Crystal & Symmetry & System & Functional & Remark & Result \\
\hline
TaSbSe$_{5}$ & I4mm & - & PET-OMat-S (machine-learned potential) & - & frequency of the lowest Γ-point optical mode (negative values denote imaginary frequencies) -28.88 cm-1 \\
CdAs$_{2}$O$_{6}$ & P-31m & biaxially strained by -0.75% in the (0001) plane & HSE06@PBE & - & calculated VBM–CBM gap 4.08 eV \\
monoclinic HfO$_{2}$ & - & uniaxial strain ∥ [100]: +1.5% & PBE & doubtful & shortest O–neighbor distance in the first coordination shell 2.066 Å \\
Sr$_{2}$SbVO$_{6}$ & Pm & uniaxial ε_[100] = +2%, ε$_{⊥}$ = 0 & PBE & - & ⟨d$_{NN}$⟩ 2.002 Å; shortest Sr–neighbor distance in the first coordination shell 2.557 Å; first-shell Sr bond distance (max.) 2.816 Å \\